Task: estimate the optB86b-vdW on r2SCAN geometries result for dissolved Si in tetragonal Ru₂Al₃ (I4/mmm) (rich limits set by the pure elements or spontaneous vacancies, ignoring other compounds) (remark: the same calculation in r2SCAN missed its lab check).
Answer: equilibrium activation energy of diffusion by Al vacancies, from its most stable site (Ru-rich) 2.92 eV and equilibrium activation energy of diffusion by Al vacancies, from its most stable site (Al-rich) 4.04 eV

Task: estimate the RPBE on r2SCAN geometries result for dissolved Si in tetragonal NbAl₃ (I4/mmm) (rich limits set by the pure elements or spontaneous vacancies, ignoring other compounds) (remark: the same calculation in r2SCAN missed its lab check).
Answer: equilibrium activation energy of diffusion by Al vacancies, from its most stable site (Nb-rich) 2.27 eV and equilibrium activation energy of diffusion by Al vacancies, from its most stable site (Al-rich) 2.83 eV

Task: estimate the PBEsol on r2SCAN geometries result for dissolved Rh in tetragonal TiAl₃ (I4/mmm) (rich limits set by the pure elements or spontaneous vacancies, ignoring other compounds) (remark: the same calculation in r2SCAN missed its lab check; this route is in doubt).
Answer: equilibrium activation energy of diffusion by Al vacancies, from its most stable site (Ti-rich) 2.84 eV and equilibrium activation energy of diffusion by Al vacancies, from its most stable site (Al-rich) 4.87 eV